First-principles data

Compound	Symmetry	Case	Theory	Remark	Result
vacuum-separated HfO$_2$ (-111) slab containing 5 cation layers and constructed from the monoclinic structure (space group P21/c)	-	surface loading of 1 NH$_3$ for every 44 Å² of each face	PBEsol on r2SCAN+rVV10 geometries	not checked against measurements; sensitive to the arrangement of H	magnitude of the vacuum-level step across the film 0.00 eV
hydroxylated α-Al2O3(0001), with 15.3 bridging OH per nm²	-	band of the bend of OH bonded to two Al (the higher in wavenumber of 2 such; one mode per cell) at the reacting site before the step O-H* + SiH3(NSi2H6) → O-SiH3* + disilazane, 1.4 nm² cell	DFT (PBEsol)	not checked against measurements	IR band intensity per simulation cell (electric field along the surface normal) 1.3 km/mol
diamond cubic Si	Fd-3m	Te on Si's site next to interstitial C, charge +2	DFT (r2SCAN)	such values missed their lab check; one k-point can split like atoms by about 0.3 eV; the frozen core may make Si's shifts 10 to 20% too large	initial-state ΔBE(Si 2p) vs. defect-free crystal (single atom at r = 4.8 Å from defect center) 0.38 eV; initial-state ΔBE(Si 2p) vs. defect-free crystal (single atom at r = 5.0 Å from defect center) 0.36 eV; initial-state ΔBE(Si 2p) vs. defect-free crystal (single atom at r = 5.5 Å from defect center) 0.61 eV
fluorinated β-Ga2O3(010), with 11.6 F per nm²	-	reaction GaBr2* + F* → Ga vacancy + GaFBr2(g) at a top Ga atom (originally bonded to 3 F and 2 O), 1.37 nm² cell	r2SCAN+rVV10	not checked against measurements; a state may be metastable; the surface is metastable, as it has a lower form	energy cost of releasing the etch product from the surface into the gas phase 4.47 eV
iridium (211) surface with adsorbed CHC	-	surface cell area 1.09 nm²	r2SCAN+rVV10//rev-vdW-DF2	-	E$_f$ per adsorbate at 8.2 nm⁻² (average, referenced to CH$_4$(g) and H$_2$(g)) 2.76 eV; E$_f$ per adsorbate at 9.1 nm⁻² (average, referenced to CH$_4$(g) and H$_2$(g)) 2.93 eV
gaseous MgCp2	-	name: bis(cyclopentadienyl)magnesium	ωB97M-V//ωB97X-D3(BJ)	the ion is at best metastable	Mg 3s AO contribution to the excess-electron MO (optimized anion) 77 %; C 2p AO contribution to the excess-electron MO (optimized anion) 4 %; excess-electron orbital weight outside the occupied free-atom shells (relaxed anion) 16 %; r$_{rms}$ of the extra electron's orbital in the relaxed anion 2.4 angstrom
Ru(C₂H₅)Cl₃* → RuCl₃* + C₂H₅* on Al-terminated RuAl(100)	-	-	harmonic transition-state theory on r2SCAN+rVV10//rev-vdW-DF2	the same calculation in rev-vdW-DF2 missed its lab check on barriers; a bond is so stretched that an adsorbate may be little more than its pieces	log10 of the reverse rate constant in s⁻¹ at 300 °C, per site at unit coverages 3.5
surface reaction SiCl$_2$N(C(CH$_3$)(NCH$_3$))(CH$_3$)(ads) → SiClN(C(CH$_3$)(NCH$_3$))(CH$_3$)(ads) + Cl(ads) on NiSi$_2$(111) with Si termination	-	-	harmonic transition-state theory on rev-vdW-DF2	this method missed its lab check on barriers	log10 k$_f$(200 °C) in s⁻¹ 9.5; log10 k$_f$(300 °C) in s⁻¹ 10.0; log10 k$_f$(400 °C) in s⁻¹ 10.4; log10 of the reverse rate constant in s⁻¹ at 300 °C, per site at unit coverages 7.3
Ta–O bond cleavage in TaO(OH)$_2$-OTaO(OH)$_2$ (a cluster model of Ta$_2$O$_5$) by F⁻ in aqueous solution	-	3 additional explicit water molecules, 1 M etchant, pathway in which the metal first binds the incoming group	LC-ωPBE-D3(BJ)/SMD//B3LYP-D4	this method missed its lab check; the metal has fewer neighbors than in many solids, so may react far more easily than its film; the metal may hold too few waters; ωB97M-V's barriers on metals are below measured ones; forms with a further bridge, which can be much lower, were left out	Gibbs free energy of activation ΔG‡ at 25 °C for the greatest climb from the reactants or any previously reached minimum 57.4 kJ mol⁻¹; lg(k/s⁻¹) per bond from Eyring theory at 25 °C and c(etchant) = 1 mol/L 2.7
low-density a-InGaZnO$_4$ (ρ = 5.24 g/cm³)	-	Ga atom (bonded to 4 O; 2.83 Å from the defect) at interstitial H (charge -1; as H on metal; nearest metals Zn at 1.8 Å, In at 1.9 Å, In at 2.8 Å, Ga at 2.8 Å and In at 3.1 Å)	LAK on r2SCAN geometries	such values missed their lab check; a learned potential made the glass; usually not the lowest form at this charge	⁷¹Ga QCC (C_Q) 16.2 MHz
gas-phase reaction SiI2(CH3)2 → SiI2CH2 + CH4	-	-	r2SCAN-D4//PBE0-D3(BJ)	not checked against measurements	heat of reaction, ΔH, at 298 K 232.4 kJ mol⁻¹
Tc–Sn pair (neutral atoms, isolated)	-	lowest of the calculated electronic states	scalar-relativistic r2SCAN	-	energy gap between the two lowest electronic configurations found at 0.35 Å 0.24 eV; energy gap between the two lowest electronic configurations found at 0.4 Å 0.07 eV; energy gap between the two lowest electronic configurations found at 0.45 Å 0.05 eV; energy gap between the two lowest electronic configurations found at 0.5 Å 0.40 eV; energy gap between the two lowest electronic configurations found at 1.1 Å 0.92 eV; energy gap between the two lowest electronic configurations found at 1.2 Å 0.89 eV